First-principles data

gas-phase dissociative ionization e⁻ + SnMe3(NSi2H6) → SnMe2(NSi2H6) + CH3⁺ + 2 e⁻ by PBE0-D3(BJ)//ωB97X-D3(BJ) (remark: not checked against measurements) => thermochemical reaction threshold ΔE(0 K) 12.87 eV
gas-phase dissociative ionization e⁻ + Hthd → thd⁺ (rearranged) + H + 2 e⁻, parent molecule: 2,2,6,6-tetramethyl-3,5-heptanedione (enol), thd: the neutral radical of the 2,2,6,6-tetramethyl-3,5-heptanedionato ligand by B2GP-PLYP-D3(BJ)//ωB97X-D3(BJ) (remark: this method's mean absolute error is over its lab check's limit) => thermochemical reaction threshold ΔE(0 K) 10.12 eV
gas-phase electron-impact dissociative ionization WHF₂ + e⁻ → F⁺ + WHF + 2e⁻ by CCSD(T)//ωB97X-D3(BJ) (remark: not checked against measurements; a ground state's spin is unsure) => thermochemical reaction threshold ΔE(0 K) 23.17 eV
gas-phase dissociative electron attachment e⁻ + SbH2(iPr) → SbH2 + iPr⁻ by B2GP-PLYP-D3(BJ)//ωB97X-D3(BJ) (remark: not checked against measurements) => thermochemical reaction threshold ΔE(0 K) 2.44 eV